Calculated properties

crystal & symmetry & case & functional & remark & ¹⁰⁷Ag isotropic hyperfine parameter A$_{iso}$ [MHz] & b(¹⁰⁷Ag) (A∥ = a + 2b) [MHz] \\
\hline
α-quartz SiO2 & P3221 & interstitial Ag, charge +2, spin 1/2, about C2 symmetry, nucleus: Ag with 6 O at 2.06 to 2.50 Å, part of the defect and with the most spin & r²SCAN on HSE06 geometries & transition-metal guests' couplings missed their lab check; the orbital term is left out, and may be large & -21.8 & -33.4 \\
diamond cubic Si & Fd-3m & Ag on Si's site next to interstitial H, charge +1, spin 1/2, about C1 symmetry, nucleus: Ag with 1 H at 1.77 Å and 4 Si at 2.40 to 2.77 Å, part of the defect, 2.52 Å from the atom with the most spin & DD-PBE0 on HSE06 geometries & transition-metal guests' couplings missed their lab check & 10.2 & -15.1 \\